DFT results

## BiZn2O2(PO4) (Pnma)
r²SCAN results
electron occupation of the 6s subshell per bismuth atom: 1.7
normalized first moment of the occupied Bi 6s projected density of states about the VBM: -8.40 eV
electron occupation of the 6p subshell per bismuth atom: 1.4
normalized first moment of the occupied Bi 6p projected density of states about the VBM: -3.54 eV
electron occupation of the 3d subshell per zinc atom: 9.9
normalized first moment of the occupied Zn 3d projected density of states about the VBM: -4.68 eV